Simulation summary

r2SCAN run on WCu2Ni (P4/mmm, tetragonal), lattice fixed to that of WRu2Ni (remark: without LO-TO splitting) finished: top optical phonon = 213 cm-1
r2SCAN run on CdZn2Te3 (Cc, monoclinic), -1.5% (001) biaxial strain finished: volume = 30.0 Å³/atom